hcp lutecium, (0001) surface plane, film 10.9 angstroms in thickness by DFT (r2SCAN) -> density of states within about 0.2 eV of the Fermi level 2.280 states/eV per atom
Ti3Ta2NbC6 (C2/m), (100) surface, 4.7 Å film by DFT (r2SCAN) -> density of states within about 0.2 eV of the Fermi level 0.443 states/eV per atom
ZnPbNP (P3m1), (11-20) surface, 7.5 Å film by rVV10 -> density of states within about 0.2 eV of the Fermi level 0.172 states/eV per atom
Ti₅C₂N₃ (Immm) by DFT (PBE) -> density of states within about 0.2 eV of the Fermi level 0.372 states/eV per atom
WGeSi (I4mm) by DFT (PBE) -> density of states within about 0.2 eV of the Fermi level 0.177 states/eV per atom, mean Fermi velocity 4.779 10⁵ m/s, shear modulus (Hill average) 155.6 GPa, Young's modulus (Hill average) 368.9 GPa, elastic constant C11 359.0 GPa, elastic constant C12 125.1 GPa
titanium digermanide (Immm), (010) surface plane, film 7.0 angstroms in thickness by DFT (PBE) -> density of states within about 0.2 eV of the Fermi level 0.628 states/eV per atom
epsilon-dititanium nitride (P4₂/mnm), (100) surface plane, film 7.4 angstroms in thickness by DFT (PBEsol) -> density of states within about 0.2 eV of the Fermi level 1.222 states/eV per atom
Fe3CoNi3 (Imm2), (100) surface, 3.7 Å film by DFT (PBEsol) -> density of states within about 0.2 eV of the Fermi level 1.229 states/eV per atom, spin polarisation near the Fermi level -71.74 %, largest spin moment on one atom 2.819 μB
NbSTe (R3m), sheet, 2 layers by PBE+D3(BJ) (remark: doubtful: the k-mesh, or the interpolation on it, may be too coarse) -> density of states within about 0.2 eV of the Fermi level 1.084 states/eV per atom
strontium gold carbide (Sr₂AuC) (Cmcm) by DFT (LDA) -> density of states within about 0.2 eV of the Fermi level 0.704 states/eV per atom
TiCuAl3 (P3m1) by DFT (PBEsol) -> density of states within about 0.2 eV of the Fermi level 0.607 states/eV per atom
Fe3Ni2 (Immm), (001) surface, 6.6 Å film by DFT (PBE) -> density of states within about 0.2 eV of the Fermi level 0.947 states/eV per atom, spin polarisation near the Fermi level -69.01 %, largest spin moment on one atom 2.753 μB
Gd-Cu-Al compound GdCuAl₃ (I4mm), (100) surface plane, film 8.3 angstroms in thickness by DFT (PBEsol) -> density of states within about 0.2 eV of the Fermi level 0.640 states/eV per atom, spin polarisation near the Fermi level -19.90 %, largest spin moment on one atom 6.842 μB
Rh-Co compound RhCo (R3̄m), (112̄0) surface plane, film 7.8 angstroms in thickness by DFT (r2SCAN) -> density of states within about 0.2 eV of the Fermi level 1.041 states/eV per atom, spin polarisation near the Fermi level -36.67 %, largest spin moment on one atom 2.161 μB
scandium vanadium silicide (ScVSi₄) (F222), (110) surface plane, film 8.3 angstroms in thickness by DFT (PBE) -> density of states within about 0.2 eV of the Fermi level 0.640 states/eV per atom
Ni-Cu-Al compound NiCuAl₂ (P4/mmm), (110) surface plane, film 6.2 angstroms in thickness by DFT (PBE) -> density of states within about 0.2 eV of the Fermi level 0.421 states/eV per atom